DFT results

At the r²SCAN+rVV10 level, Sm3AlO6 (space group #36) (remark: 4f moments left out) shows a net moment of 0.0 μB/atom.
At the r²SCAN level, Re3C2 (space group #194) shows a bulk modulus of 429 GPa.